Calculations on a Zn atom (bonded to 4 O; 3.02 Å from the defect) at interstitial H (charge -1; as H on metal; nearest metals Ga at 1.5 Å, Ga at 2.6 Å, Zn at 2.9 Å, Zn at 3.0 Å and Ga at 3.1 Å) in gallium zinc oxide (amorphous, 1 Ga per 2 Zn) with r2SCAN meta-GGA (remark: such values missed their lab check; a learned potential made the glass; usually not the lowest form at this charge; includes a lasting rearrangement of the glass) yield a quadrupole coupling C_Q of ⁶⁷Zn of 14.7 MHz and a field-gradient asymmetry η of 0.80.
Calculations on a Zn atom (bonded to 4 O; 3.60 Å from the defect) at interstitial H (charge +1; as a hydroxyl; nearest metals Zn at 2.4 Å, Zn at 2.6 Å, Zn at 3.1 Å, Ga at 3.1 Å and Zn at 3.1 Å) in amorphous Ga-Zn oxide (Ga:Zn = 1:5) with r2SCAN meta-GGA (remark: such values missed their lab check; a learned potential made the glass) yield a quadrupole coupling C_Q of ⁶⁷Zn of 15.8 MHz and a field-gradient asymmetry η of 0.82.
With HSE06 on r2SCAN geometries, we obtain for a Zn atom (bonded to 4 O; 2.41 Å from the defect) at an O vacancy (charge +2; the missing O was bonded to 1 In and 3 Zn; nearest metals Zn at 2.2 Å, Zn at 2.4 Å, Zn at 2.4 Å, In at 2.6 Å and Zn at 3.1 Å) in indium zinc oxide (amorphous, 1 In per 3 Zn) (remark: such values missed their lab check; a learned potential made the glass) a quadrupole coupling C_Q of ⁶⁷Zn of 47.1 MHz.
Calculations on a Zn atom (bonded to 5 O at 1.99 to 2.16 Å) in indium zinc oxide (amorphous, 1 In per 5 Zn) (pristine, quenched model 5) with HSE06 on r2SCAN geometries (remark: such values missed their lab check; a learned potential made the glass; the sign means little, as η is near 1) yield a quadrupole coupling C_Q of ⁶⁷Zn of -11.5 MHz.